Computed values

1. FeNi6Sb (space group P4/mmm): r2SCAN meta-GGA number of 5p electrons per antimony atom in filled states 3.6, centroid of the occupied Sb 5p PDOS (EF = 0) -5.48 eV
2. Sc2Mn12P7 (space group P-6): r2SCAN meta-GGA number of 3d electrons per scandium atom in filled states 2.0, centroid of the occupied Sc 3d PDOS (EF = 0) -2.66 eV, number of 3d electrons per manganese atom in filled states 5.8, centroid of the occupied Mn 3d PDOS (EF = 0) -2.57 eV, number of 3p electrons per phosphorus atom in filled states 4.0, centroid of the occupied P 3p PDOS (EF = 0) -4.96 eV
3. gadolinium chromium silicide GdCr2Si2 (space group I4/mmm): r2SCAN meta-GGA number of 5d electrons per gadolinium atom in filled states 2.3, centroid of the occupied Gd 5d PDOS (EF = 0) -2.46 eV, number of 4f electrons per gadolinium atom in filled states 7.0, centroid of the occupied Gd 4f PDOS (EF = 0) -4.90 eV, number of 3d electrons per chromium atom in filled states 5.0, centroid of the occupied Cr 3d PDOS (EF = 0) -1.96 eV
4. Dy5Si3B (space group P63/mcm): r2SCAN meta-GGA number of 5d electrons per dysprosium atom in filled states 2.1, centroid of the occupied Dy 5d PDOS (EF = 0) -2.11 eV, number of 3p electrons per silicon atom in filled states 3.1, centroid of the occupied Si 3p PDOS (EF = 0) -1.87 eV, number of 2p electrons per boron atom in filled states 2.3, centroid of the occupied B 2p PDOS (EF = 0) -1.29 eV